DFT results

[PBEsol] Nb2Se5 [Pmmn]: E_f = -0.39 eV atom⁻¹
[PBEsol] Nb2W [Fmmm], on the lattice of WMo2: DOS within ~0.2 eV of EF = 0.731 states/eV per atom, average Fermi velocity = 6.755 10⁵ m/s